DFT results

When K2NaAlH6 (Fm-3m) is calculated with a calculation of effective masses (r²SCAN on HSE06's structure, without spin-orbit coupling), the hole effective mass in the lightest direction is 1.08 m_e, the maximum eigenvalue of the hole effective-mass tensor is 1.08 m_e, the splitting between the top two valence bands at the VBM is 1.71 eV, the smallest vertical gap to the next band up among states near the conduction band edge is 3.01 eV, the closest approach in energy of the top valence band to the next lower band around the VBM is 1.26 eV and the splitting between the spin-up and spin-down conduction band minima is 0.00 eV.
When cubic Ba2HfTiO6 (Fm-3m) is calculated with a calculation of effective masses (r²SCAN on HSE06's structure, without spin-orbit coupling), the hole effective mass in the lightest direction is 2.028 m_e, the maximum eigenvalue of the hole effective-mass tensor is 2.028 m_e and the splitting between the top two valence bands at the VBM is 0.00 eV.